HSE06 run on NaAsTeSe in Cc finished: theoretical energy band gap = 0.9 eV
HSE06 run on Li3SF in P63/mmc finished: theoretical energy band gap = 4.9 eV
HSE06 run on Li5NS in P4/mmm finished: theoretical energy band gap = 2.5 eV
PBE run on Al2Cu5B3S10 in C222 finished: theoretical energy band gap = 1.9 eV